DFT results

* monoclinic HfO2 (P21/c), Nb on Hf's site next to interstitial H, in its lowest form at each charge: HSE (remark: not checked against measurements) V_rel (q = 0) -2.1 Å3, dE_f/dε for biaxial strain in the (001) plane, tension positive, q = 0 -26 meV/%, dE_f/dε (uniaxial stress ∥ [100], tensile ε > 0, q = 0) 7 meV/%
* amorphous indium gallium zinc oxide with an atomic ratio of In:Ga:Zn = 1:2:1, O atom (of a hydroxyl; neighbours Ga at 1.88 Å (which has 5 O), Ga at 1.98 Å (5 O); H at 0.969 Å; 0.97 Å from the defect) at interstitial H (charge -1; as a hydroxyl; nearest metals Ga at 2.3 Å, Ga at 2.3 Å, Zn at 2.8 Å, Zn at 3.0 Å and In at 3.0 Å): HSE06 ΔSCF on r2SCAN geometries (remark: a learned potential made the glass; metals trap two of the electrons, and in HSE06 such forms are almost never as stable as charge +1; includes a lasting rearrangement of the glass; without the cell's charged background, about 0.2 eV higher per unit of positive charge) O 1s binding energy relative to the average for oxygen in the defect-free film 0.67 eV
* amorphous InZnO_x (In/Zn = 2/1), O atom (bonded to 2 In and 2 Zn at 1.97 to 2.23 Å), quenched sample no. 7, free of defects: r2SCAN with semicore states (remark: such values missed their lab check; a learned potential made the glass) ¹⁷O quadrupolar coupling constant C_Q 2.36 MHz
* two-layer WSSe stack with atomic planes S, W, Se, Se, W, S from bottom to top, under interlayer sliding from AbA BcB into AbA CaC stacking, -4% in-plane biaxial strain, sites labeled bottom to top, uppercase for anions and lowercase for cations: optB86b-vdW (remark: not checked against measurements; sensitive to the choice of valence shells) formation energy of a shear domain wall within the FK model 0.972 eV/nm, formation energy of a tensile domain wall within the FK model 1.522 eV/nm, width of a tensile domain wall in the Frenkel–Kontorova model 8.29 nm